Computed values

dissociation of adsorbed SiBr3CH3 into SiBr2CH3* and Br* on Si-terminated NbSi2(10-12); harmonic transition-state theory on rev-vdW-DF2 (remark: this method missed its lab check on barriers; the surface itself rearranges); log10 of the forward rate constant in s⁻¹ at 200 °C: 8.7; log10 of the forward rate constant in s⁻¹ at 300 °C: 9.4; log10 of the forward rate constant in s⁻¹ at 400 °C: 9.9; log10(k_rev/s⁻¹) at 300 °C, per site at unit coverages: -2.0; log10 of the reaction probability per gas-surface collision at 300 °C: -3.7
the reaction RhO(MeCp)* → Rh(MeCp)* + O* on Rh(211); harmonic transition-state theory on r2SCAN+rVV10//rev-vdW-DF2 (remark: the same calculation in rev-vdW-DF2 missed its lab check on barriers; the slab's lower magnetic state isn't used); log10 of the forward rate constant in s⁻¹ at 200 °C: 11.5; log10 of the forward rate constant in s⁻¹ at 300 °C: 11.7; log10 of the forward rate constant in s⁻¹ at 400 °C: 11.8; log10(k_rev/s⁻¹) at 300 °C, per site at unit coverages: 8.0
the reaction Ta(CH3)3Cl2* + AlCl2* → Ta(CH3)3Cl* + AlCl3* on Al-terminated Al3Ta(110); harmonic transition-state theory on RPBE//rev-vdW-DF2 (remark: an adsorbed state has a lower form, perhaps behind a barrier; the barrier may be too low, as DFT didn't follow the whole path; no saddle, as the path falls straight to the products); log10 of the forward rate constant in s⁻¹ at 200 °C, per site at unit coverages: 3.5; log10 of the forward rate constant in s⁻¹ at 300 °C, per site at unit coverages: 4.7; log10 of the forward rate constant in s⁻¹ at 400 °C, per site at unit coverages: 5.5
*TiCl4 + *AlH3 → *AlH3Cl + *TiCl3 on Al-terminated Al3Ti(110); harmonic transition-state theory on optB88-vdW//rev-vdW-DF2 (remark: the same calculation in rev-vdW-DF2 missed its lab check on barriers); log10 of the forward rate constant in s⁻¹ at 200 °C, per site at unit coverages: 5.8; log10 of the forward rate constant in s⁻¹ at 300 °C, per site at unit coverages: 7.0; log10 of the forward rate constant in s⁻¹ at 400 °C, per site at unit coverages: 7.8; log10(k_rev/s⁻¹) at 300 °C, per site at unit coverages: 8.5
OH* → H* + O* on I-precovered Ru(0001) (5.9 I/nm²), supercell area of 1.02 nm²; harmonic transition-state theory on rev-vdW-DF2 (remark: this method missed its lab check on clean surfaces' barriers); log10 of the forward rate constant in s⁻¹ at 200 °C: 0.6; log10 of the forward rate constant in s⁻¹ at 300 °C: 2.6; log10 of the forward rate constant in s⁻¹ at 400 °C: 4.0; log10(k_rev/s⁻¹) at 300 °C, per site at unit coverages: 1.2
reaction Co(iPr-amd)* → Co* + iPr-amd* on Co/Si-terminated CoSi(100), iPr-amd: N,N'-diisopropylacetamidinate; harmonic transition-state theory on RPBE//rev-vdW-DF2 (remark: DFT didn't follow the whole path); log10 of the forward rate constant in s⁻¹ at 200 °C: 0.9; log10 of the forward rate constant in s⁻¹ at 300 °C: 3.1; log10 of the forward rate constant in s⁻¹ at 400 °C: 4.6; log10(k_rev/s⁻¹) at 300 °C, per site at unit coverages: 3.7
BH2Cl* dissociation to BH2* + Cl* at the (111) surface of molybdenum; harmonic transition-state theory on r2SCAN+rVV10//rev-vdW-DF2 (remark: the same calculation in rev-vdW-DF2 missed its lab check on barriers); log10 of the forward rate constant in s⁻¹ at 200 °C: 12.7; log10 of the forward rate constant in s⁻¹ at 300 °C: 12.7; log10 of the forward rate constant in s⁻¹ at 400 °C: 12.8; log10(k_rev/s⁻¹) at 300 °C, per site at unit coverages: 0.6; log10 of the reaction probability per gas-surface collision at 300 °C: 0.0
the reaction SiClCH3* → CH3* + SiCl* on Si-terminated C54-TiSi2(111); harmonic transition-state theory on r2SCAN+rVV10//rev-vdW-DF2 (remark: the same calculation in rev-vdW-DF2 missed its lab check on barriers); log10 of the forward rate constant in s⁻¹ at 200 °C: -1.8; log10 of the forward rate constant in s⁻¹ at 300 °C: 0.7; log10 of the forward rate constant in s⁻¹ at 400 °C: 2.5; log10(k_rev/s⁻¹) at 300 °C, per site at unit coverages: 5.1
decomposition of surface-bound Si3H8 to surface-bound SiH3SiH2 and SiH3 on silicon-terminated NiSi2(111); harmonic transition-state theory on rev-vdW-DF2 (remark: this method missed its lab check on barriers); log10 of the forward rate constant in s⁻¹ at 200 °C: 3.5; log10 of the forward rate constant in s⁻¹ at 300 °C: 5.0; log10 of the forward rate constant in s⁻¹ at 400 °C: 6.1; log10(k_rev/s⁻¹) at 300 °C, per site at unit coverages: -3.8; log10 of the reaction probability per gas-surface collision at 300 °C: -7.2
surface reaction IrH(PF3)2_ads → IrH(PF3)_ads + PF3_ads over Ir(111); harmonic transition-state theory on r2SCAN+rVV10//rev-vdW-DF2 (remark: the same calculation in rev-vdW-DF2 missed its lab check on barriers; the saddle has no imaginary mode on a rigid slab); log10 of the forward rate constant in s⁻¹ at 200 °C: 8.8; log10 of the forward rate constant in s⁻¹ at 300 °C: 9.4; log10 of the forward rate constant in s⁻¹ at 400 °C: 9.8; log10(k_rev/s⁻¹) at 300 °C, per site at unit coverages: 8.0
the reaction Mo((CH3)3CN)2(N(CH3)2)(NH2)* → Mo((CH3)3CN)2(HN(CH3)2)(NH)* on Mo/N-terminated β-Mo2N(001); harmonic transition-state theory on RPBE//rev-vdW-DF2; log10 of the forward rate constant in s⁻¹ at 200 °C: -2.2; log10 of the forward rate constant in s⁻¹ at 300 °C: 0.7; log10 of the forward rate constant in s⁻¹ at 400 °C: 2.7; log10 kr (s⁻¹) for the reverse reaction at 300 °C: 10.3
NO* dissociation to N* and O* on the Si-terminated Mo5Si3(110) surface; harmonic transition-state theory on r2SCAN+rVV10//rev-vdW-DF2 (remark: the same calculation in rev-vdW-DF2 missed its lab check on barriers); log10 of the forward rate constant in s⁻¹ at 200 °C: 9.5; log10 of the forward rate constant in s⁻¹ at 300 °C: 10.2; log10 of the forward rate constant in s⁻¹ at 400 °C: 10.7; log10(k_rev/s⁻¹) at 300 °C, per site at unit coverages: -15.0